Computed values

Task: estimate the DFT (r2SCAN) result for Al5Mn3 in I4/mmm.
Answer: calculated band gap 0.0 eV

Q: What does hybrid DFT (HSE06) give for Fe10OF19 in Amm2?
A: The calculated band gap is 1.3 eV.

Q: What does hybrid DFT (HSE06) give for BaSrTe2 in R-3m?
A: The calculated band gap is 2.3 eV.

Task: estimate the hybrid DFT (HSE06) result for Cu4O9P2 in Pnma.
Answer: calculated band gap 3.5 eV

Q: What does hybrid DFT (HSE06) give for Rb2Bi2USe6 in C2/m?
A: The calculated band gap is 2.5 eV.

Q: What does hybrid DFT (HSE06) give for NpCuLiO4 in Imma?
A: The calculated band gap is 0.9 eV.

Task: estimate the hybrid DFT (HSE06) result for Ruddlesden-Popper Fe3Sr4O10.
Answer: calculated band gap 0.0 eV

Task: estimate the DFT (r2SCAN) result for Hf2Ni2Be15 in R-3m.
Answer: calculated band gap 0.0 eV

Q: What does r2SCAN+rVV10 give for ZrLi2Rb2Te4 in C222?
A: The calculated band gap is 1.8 eV.

Task: estimate the hybrid DFT (HSE06) result for RbKFeBr4 in P-1.
Answer: calculated band gap 3.6 eV

Task: estimate the hybrid DFT (HSE06) result for BiSnSr4O in Cmcm.
Answer: calculated band gap 0.0 eV

Q: What does hybrid DFT (HSE06) give for orthorhombic samarium orthoaluminate (remark: 4f levels left out)?
A: The calculated band gap is 6.2 eV.

Q: What does DFT (r2SCAN) give for KPt(PO4)2 in P-3?
A: The calculated band gap is 0.0 eV.

Task: estimate the hybrid DFT (HSE06) result for GaPbCsF6 in P312.
Answer: calculated band gap 5.8 eV

Q: What does hybrid DFT (HSE06) give for aluminum thiophosphate (AlPS4) in P21/c?
A: The calculated band gap is 3.4 eV.

Task: estimate the hybrid DFT (HSE06) result for V4Gd3LaO16 in C222.
Answer: calculated band gap 4.5 eV

Q: What does hybrid DFT (HSE06) give for Rb6NbP4 in P63mc?
A: The calculated band gap is 0.0 eV.

Task: estimate the hybrid DFT (HSE06) result for Ga3AmB4O12 in C2.
Answer: calculated band gap 3.5 eV

Task: estimate the hybrid DFT (HSE06) result for CoNiSb2S2 in P21.
Answer: calculated band gap 0.0 eV

Task: estimate the hybrid DFT (HSE06) result for PbAg2LiF8 in P1.
Answer: calculated band gap 1.3 eV

Task: estimate the GW (G₀W₀@r2SCAN) result for As2Te2Se in R-3m.
Answer: calculated band gap 0.7 eV
As measured, As2Te2Se (amorphous) has an optical gap of 0.83 eV (298 K, photon energy where absorption coefficient is about 8 cm-1, optical transmission).

Task: estimate the hybrid DFT (HSE06) result for Na2TbWO8P in Ibca (remark: 4f levels left out).
Answer: calculated band gap 6.5 eV

Task: estimate the DFT (r2SCAN) result for CsRb2GaO3 in C2/m.
Answer: calculated band gap 3.2 eV

Q: What does hybrid DFT (HSE06) give for Ta2AgO6 in P4/mmm?
A: The calculated band gap is 0.0 eV.

Task: estimate the hybrid DFT (HSE06) result for Mg6SeS5 in C2/m.
Answer: calculated band gap 3.5 eV

Q: What does DFT (r2SCAN) give for Rb3B12H12Cl in R-3m?
A: The calculated band gap is 5.7 eV.

Q: What does GW (G₀W₀@r2SCAN) give for Tb2Ba3O5Cl2 in I4/mmm (remark: 4f levels left out)?
A: The calculated band gap is 5.7 eV.

Task: estimate the r2SCAN+rVV10 result for VCs2Te2S in C2/m.
Answer: calculated band gap 0.8 eV

Q: What does hybrid DFT (HSE06) give for Na2FeSe2 in Ibam?
A: The calculated band gap is 2.1 eV.

Q: What does DFT (r2SCAN) give for LiBiP2O7 in P21?
A: The calculated band gap is 4.9 eV.

Task: estimate the hybrid DFT (HSE06) result for MnP2F12 in P-1.
Answer: calculated band gap 7.4 eV

Task: estimate the DFT (r2SCAN) result for FeSc2Ge2 in C2/m.
Answer: calculated band gap 0.0 eV